First-principles data

formula & symmetry & case & functional & remark & result \\
\hline
WRuSi & P31m & neutral W vacancy, 27-atom cell & rev-vdW-DF2 & doubtful: the average over energy may be far from the value at the Fermi level itself, and can even change the other way & N(E) within ~0.4 eV of EF 0.815 states/eV per atom \\
MoSi3C4 & P3m1 & neutral vacant C site (Va_C) (site 1 of 4), 32 atoms per supercell & LAK & doubtful: the average over energy may be far from the value at the Fermi level itself, and can even change the other way & N(E) within ~0.4 eV of EF 0.286 states/eV per atom \\
NbWS4 & P-6m2 & Cl substituting for S (next to 3 Nb), 6.25% Cl & GFN1-xTB (tight binding) & - & N(E) within ~0.4 eV of EF 0.416 states/eV per atom \\
diiron arsenide (Fe2As) & P4/nmm & Mn dopant on a Fe site (Mn_Fe) (12-fold site), 1 in every 16 substituted & GGA-PBEsol & - & N(E) within ~0.4 eV of EF 1.011 states/eV per atom; spin polarization near the Fermi level -53.11 %; net spin magnetization integrated over the cell 26.02 μ_B; maximum site-projected spin moment 2.142 μ_B \\
Mg2CuZnO4 & Pmmm & - & DFT-LDA & - & N(E) within ~0.4 eV of EF 0.301 states/eV per atom \\
La7RuPdTe2 & Cm & neutral vacant La site (Va_La) (site 7 of 7), 33 atoms per supercell & r2SCAN+rVV10 & doubtful: the average over energy may be far from the value at the Fermi level itself, and can even change the other way & N(E) within ~0.4 eV of EF 0.926 states/eV per atom \\
W3Mo4 & R3m & - & GGA-PBE & doubtful & N(E) within ~0.4 eV of EF 0.563 states/eV per atom \\
Be3Ga & P-6m2 & - & GGA-PBEsol & - & N(E) within ~0.4 eV of EF 0.211 states/eV per atom \\
HfNi4As2 & P42/mnm & - & revTPSS & - & N(E) within ~0.4 eV of EF 0.704 states/eV per atom \\
SnGe & P3m1 & Bi dopant on a Sn site (Bi_Sn) (next to 4 Sn), 1 in every 12 substituted & GGA-PBEsol & - & N(E) within ~0.4 eV of EF 0.184 states/eV per atom \\
Hf2TiNbN4 & P2/m & Zr dopant on a Hf site (Zr_Hf) (site 2 of 2), 1 in every 8 substituted & GGA-PBE & - & N(E) within ~0.4 eV of EF 0.391 states/eV per atom \\
NiSi2 & Fm-3m & - & GGA-PBEsol & doubtful & N(E) within ~0.4 eV of EF 0.325 states/eV per atom \\
LiLaIn3Ga3 & P-4m2 & - & revPBE+D3(BJ) & - & N(E) within ~0.4 eV of EF 0.439 states/eV per atom \\
La2Al3In & Pmm2 & Hg dopant on an Al site (Hg_Al) (next to 3 Al), 1 in every 12 substituted & PBE+D3(BJ) & - & N(E) within ~0.4 eV of EF 0.588 states/eV per atom \\
PbGeCSi & R3m & neutral vacant C site (Va_C), 28 atoms per supercell & DFT-LDA & - & N(E) within ~0.4 eV of EF 0.223 states/eV per atom \\
Sn2Si4C5Ge & Pm & - & DFT-LDA & - & N(E) within ~0.4 eV of EF 0.100 states/eV per atom \\
HfZr2TiSi4 & Pm & - & GGA-PBE & - & N(E) within ~0.4 eV of EF 0.343 states/eV per atom \\
CaCuO2 & P4/mmm & Sr dopant on a Ca site (Sr_Ca), 1 in every 8 substituted & SCAN & - & N(E) within ~0.4 eV of EF 0.176 states/eV per atom \\
SnGe9 & Cm & Ga dopant on a Ge site (Ga_Ge) (site 5 of 9), 1 in every 27 substituted & GFN1-xTB (tight binding) & - & N(E) within ~0.4 eV of EF 0.134 states/eV per atom \\
TiSnS2Se2 & - & Bi substituting for Sn in a sheet, 16.7% Bi & DFT-LDA & - & N(E) within ~0.4 eV of EF 0.256 states/eV per atom \\
ScTaPt2Ga2 & Pmc21 & - & vdW-DF-cx & - & N(E) within ~0.4 eV of EF 0.630 states/eV per atom \\
YCuAs2 & P4/nmm & - & GGA-PBEsol & - & N(E) within ~0.4 eV of EF 0.239 states/eV per atom \\
Li2CdPd & Fm-3m & - & GGA-PBEsol & - & N(E) within ~0.4 eV of EF 0.322 states/eV per atom \\
tantalum(IV) sulfide (TaS2) & - & neutral vacant S site (Va_S) in a sheet, 36 atoms per supercell & r²SCAN & - & N(E) within ~0.4 eV of EF 0.289 states/eV per atom \\